{"formula": "Sr2Bi2S5", "sg": "#164", "xc": "r²SCAN+rVV10", "G [GPa]": 25, "Young's modulus [GPa]": 61}
{"formula": "stannite-type Cu2HgGeS4", "xc": "HSE06 hybrid DFT", "κ_L along a at room temperature (HSE06, BTE) [W/m-K]": 2.57, "κ_ph,b (300 K, HSE06 BTE) [W/m-K]": 2.57, "lattice thermal cond. κ_latt ∥ c (T = 300 K, HSE06, Boltzmann eq.) [W/m-K]": 1.51, "mean free path above which phonons carry half of the heat at room temperature (Boltzmann transport, HSE06) [nm]": 92.5, "orientation-averaged phonon thermal conductivity at room temperature excluding phonon-isotope scattering (BTE with the HSE06 hybrid functional) [W/m-K]": 2.24, "4-phonon scattering normalised by total scattering for heat-transporting modes at room temperature (phonon Boltzmann equation, HSE06 hybrid DFT) [%]": 25.7}
{"formula": "chalcopyrite NaPN2", "sg": "I-42d", "xc": "Boltzmann equation in r²SCAN", "relative coherence contribution to the lattice thermal conductivity at room temperature (BTE, r2SCAN) [%]": 2.07, "ratio of maximum to minimum directional lattice thermal conductivity at room temperature from the Boltzmann transport equation with the r2SCAN functional": 1.09, "lattice contribution to the thermal conductivity along the least conducting axis at room temperature, calculated by solving the BTE with the r²SCAN functional [W/m-K]": 16.66, "mean ratio of phonon line width to phonon frequency at room temperature (DFT-BTE, r2SCAN) [%]": 1.30, "Tr(κ_L)/3 at room temperature from DFT (r2SCAN) and the Boltzmann transport equation [W/m-K]": 17.67, "average lattice thermal conductivity at room temperature for a grain size of 20 nm (r2SCAN) [W/m-K]": 6.44}
{"formula": "ScNbNi2Ge2", "sg": "#160", "xc": "r2SCAN meta-GGA", "G [GPa]": 88, "Young's modulus [GPa]": 221}
{"formula": "La4MgMo2O12", "sg": "#2", "xc": "r²SCAN+U", "maximum local moment m_max [μ_B]": 0.50, "magnetization [T]": 0.00, "min(E_non-FM) − E_FM [meV per magnetic atom]": -2}
{"formula": "MgZnS2", "sg": "P-4m2", "xc": "r2SCAN meta-GGA", "theoretical bandgap [eV]": 3.23}
{"formula": "Pd7Sb", "sg": "#225", "xc": "r2SCAN meta-GGA", "magnetization M [μB per atom]": 0.00}
{"formula": "TlSe-type InGaSe2", "sg": "I4/mcm", "case": "(100) surface", "xc": "r²SCAN+rVV10", "remark": "perhaps lowered by a distortion", "surface energy per unit area [J m-2]": 0.32}
{"formula": "Ba3Sn2", "sg": "#127", "xc": "r²SCAN+rVV10", "G [GPa]": 13, "Young's modulus [GPa]": 32}
{"formula": "barium zincate (BaZnO2)", "sg": "#152", "case": "temperature: 300, carriers: electrons, doping: 19", "xc": "r2SCAN meta-GGA", "μ_e (AMSET, 300 K, second-best axis) [cm²/(V s)]": 46, "fraction of electron scattering due to polar phonons in the pure crystal at room temperature [%]": 92, "Fröhlich scattering rate for electrons in the pristine material at room temperature [per ps]": 82.3, "electron drift mobility μ computed using AMSET at a carrier density of 10¹⁹ cm⁻³ and 300 K [cm²/(V s)]": 70, "electrical conductivity σ calculated with AMSET for 10¹⁹ cm⁻³ electron doping at room temperature [S/cm]": 113, "maximum n-type power factor along the best axis at room temperature (AMSET) [μW/(cm K²)]": 3.9}
{"formula": "Hf2SnSb3", "sg": "P21/m", "xc": "r²SCAN+rVV10", "D_calc [g/cm3]": 9.95, "decomposition energy ΔE_d (compound minus competing phases) [meV/atom]": 15, "atomization energy per atom [eV per atom]": 4.66, "N(E_F) [per eV per atom]": 0.30}
{"formula": "Ta8Ir", "sg": "I4/mmm", "xc": "the Boltzmann equation for a metal (r²SCAN, scaled by Ziman's formula, with PBEsol's spin-orbit correction)", "phonon-limited resistivity at 77 K from the Ziman formula (r2SCAN, including any spin-orbit correction) [μΩ cm]": 5.14}